Q: What does r²SCAN shifted to the HSE06 gap give for 12R-K2LiAlF6?
A: The photon energy hν at the 1 per micron onset of direct absorption is 10.30 eV, the theoretical excess of the optical onset over the energy gap is 0.38 eV, the photon energy hν at the 10 per micron onset of direct absorption is 10.89 eV, the α_dir(589 nm) is 0.00 per μm and the maximum theoretical PV efficiency for a 0.5-micrometer-thick absorber (direct absorption only) is 0.0 %.

Task: estimate the r²SCAN result for Zr2Ni9Ga in P4/mmm.
Answer: log-log slope of magnetic moment versus volume 1.80 and bulk modulus (K) 192 GPa

Q: What does r²SCAN+U give for CoVAsO6 in P-31c?
A: The first-neighbor distance r(As–O) is 1.83 Å, the first-neighbor distance r(V–O) is 1.87 Å and the first-neighbor distance r(Co–O) is 2.13 Å.

Q: What does r²SCAN give for SrAg2GeS4 in I222?
A: The electron effective mass m* is 0.28 m₀.

Q: What does HSE give for Tb2OS2 in P2_1/c (remark: 4f levels left out)?
A: The theoretical band-gap energy is 3.49 eV.

Task: estimate the r²SCAN result for BaZn2GaSi in I4mm.
Answer: reflectivity at 450 nm 54 %, reflectivity at 550 nm 49 %, reflectivity at 633 nm 46 % and reflectivity at 650 nm 46 %

Task: estimate the r²SCAN+U result for NiMn4O8 in C2/m.
Answer: ρλ figure of merit along the worst transport axis 55.9 ×10⁻¹⁶ Ω m² and current spin polarisation P 100 %

Q: What does r²SCAN give for Tl2ZnPu3O12 in C2/m?
A: The average volume per atom is 17.1 Å³ per atom.

Q: What does r²SCAN give for Sr2MnPd4As3 in P-4m2?
A: The average QTAIM charge of Sr is 1.41 e, the average QTAIM charge of Mn is 0.75 e, the average QTAIM charge of Pd is -0.54 e and the average QTAIM charge of As is -0.47 e.

Q: What does r²SCAN give for Mo5CrSi2 in P-4m2?
A: The average volume per atom is 14.2 Å³ per atom.

Q: What does HSE give for NaTlPu2Cl8 in P2/m?
A: The theoretical direct band gap is 3.41 eV.

Q: What does r²SCAN+rVV10 give for Ba2ZnAsP in Pmmn?
A: The ΔEf is -1.11 eV atom⁻¹.

Task: estimate the r²SCAN result for Eu6PoO12 in R-3.
Answer: m* of holes parallel to the (001) plane 13 m₀ and hole eff. mass (c direction) 2.2 m₀

Q: What does r²SCAN give for Ag2BiV3S6 in P-62m?
A: The largest sphere-integrated spin magnetisation is 0.77 μ_B.

Task: estimate the r²SCAN result for HfRh4Al3 in R-3m.
Answer: imaginary dielectric function ε2 (interband only) at 0.5 eV 35, imaginary dielectric function ε2 (interband only) at 0.75 eV 24, imaginary dielectric function ε2 (interband only) at 1 eV 18, imaginary dielectric function ε2 (interband only) at 1.25 eV 17, imaginary dielectric function ε2 (interband only) at 1.5 eV 16 and imaginary dielectric function ε2 (interband only) at 2 eV 16

Q: What does r²SCAN+U give for Mn2SnV3(PO4)6 in P1?
A: The shear modulus is 57.5 GPa, the Young's modulus is 152 GPa, the Poisson's ratio σ is 0.32, the density is 3.53 g/cm³, the bulk modulus (K) is 142 GPa and the universal anisotropy index (5G_V/GR + KV/KR − 6) is 0.11.

Task: estimate the r²SCAN+rVV10 shifted to the HSE06 gap result for BaP2 in C2/m.
Answer: refractive index at 11° from [001] at a wavelength of 589 nm 1.42, refractive index nb at 589 nm 2.41 and refractive index n at 22° from [100] (λ = 589 nm) 2.55

Task: estimate the r²SCAN result for Y8Pt3Se4S in R-3m.
Answer: number of 4d electrons per yttrium atom in filled states 2.0, band center ε_4d − EF of occupied Y states -3.11 eV, number of 5d electrons per platinum atom in filled states 9.0, band center ε_5d − EF of occupied Pt states -3.72 eV, number of 4p electrons per selenium atom in filled states 4.7 and band center ε_4p − EF of occupied Se states -4.34 eV

Q: What does r²SCAN+rVV10 give for InGeAsS in P3m1?
A: The ΔEf is -0.34 eV atom⁻¹.

Q: What does r²SCAN give for Ba3SrMg2 in P4/mmm?
A: The unsigned quadrupole coupling constant (QCC) of Mg is 0.310 MHz and the position of the highest-frequency peak in the magnesium NQR spectrum is 0.093 MHz.

Task: estimate the r²SCAN+rVV10 result for In3Te in Imma.
Answer: ρλ figure of merit along the worst transport axis 23.5 ×10⁻¹⁶ Ω m²

Q: What does HSE give for Y2Te4SO14 in P-1?
A: The theoretical direct band gap is 4.93 eV, the theoretical band gap in the presence of spin-orbit coupling is 4.87 eV and the theoretical Eg^dir (with SOC) is 4.87 eV.

Task: estimate the r²SCAN result for Ta3WMn4 in Pmmm.
Answer: reflectivity at 450 nm 59 %, reflectivity at 550 nm 61 %, reflectivity at 633 nm 58 % and reflectivity at 650 nm 58 %

Task: estimate the r²SCAN result for YPd2Pt3 in P6/mmm.
Answer: distance between nearest platinum atoms 2.64 Å, first-neighbor distance r(Pd–Pt) 2.70 Å and first-neighbor distance r(Y–Pd) 3.05 Å